## molybdenum vanadium carbide (MoVC2), (10-10) surface slab, thickness ≈ 10 Å, Ge substituted for the outermost C
OFR2 results
density of states within about 0.2 eV of the Fermi energy: 0.800 states/eV per atom

## C4 Mo1 Si2 Ta1(11-20) surface (P3m1), slab thickness = 7.8 Å
TM results
density of states within about 0.2 eV of the Fermi energy: 0.311 states/eV per atom

## copper silicide (Cu2Si) (P-62m), (10-10) slab, slab thickness = 4.0 Å
HSE results
remark: doubtful
density of states within about 0.2 eV of the Fermi energy: 0.321 states/eV per atom

## intermetallic ZrRuRhGa(110) surface (F-43m), slab thickness = 6.6 Å
HSE results
density of states within about 0.2 eV of the Fermi energy: 0.418 states/eV per atom

## B1 Ba2 Ge2 Ir2(010) surface (C2/m), slab thickness = 6.4 Å
HSE results
density of states within about 0.2 eV of the Fermi energy: 0.295 states/eV per atom

## HfCrN (P4/nmm)
MS1 results
density of states within about 0.2 eV of the Fermi energy: 0.520 states/eV per atom

## Au5Cu2 (C2/c), (001) surface, 7.3 Å film
r2SCAN+SOC results
remark: doubtful: the cells may differ in a second way, such as a distortion that only some of them made, so their differences needn't come from the stated change
density of states within about 0.2 eV of the Fermi energy: 0.313 states/eV per atom

## lutetium lead chloride (Lu2PbCl2) (R-3m), two-dimensional (2D) nanosheet, number of layers: 2
r2SCAN+rVV10 results
density of states within about 0.2 eV of the Fermi energy: 0.129 states/eV per atom

## SrCo4Ge6, (001) film, about 8 Å thick (on the ordered crystal's own axes), with Sn for the outermost Ge
r²SCAN results
density of states within about 0.2 eV of the Fermi energy: 0.450 states/eV per atom

## NbVMo3 (Cmcm), (001) surface, 8.8 Å film
SG4 results
density of states within about 0.2 eV of the Fermi energy: 0.781 states/eV per atom

## intermetallic Ti5Ru4Zn(110) surface (P4/mmm), slab thickness = 8.6 Å
GGA-PBEsol results
density of states within about 0.2 eV of the Fermi energy: 0.810 states/eV per atom

## intermetallic LaYGa2(110) surface (P4/mmm), slab thickness = 5.1 Å
HSE results
density of states within about 0.2 eV of the Fermi energy: 0.565 states/eV per atom